Formula  Symmetry  System  Theory  Volume per atom [A^3/atom]
InTi2C MAX phase  -  -  DFT (r2SCAN)  15
Mg4As2S  No. 156  P3m1 ordering, 25% unlike pairs  PET-OMat-S (machine-learned potential)  27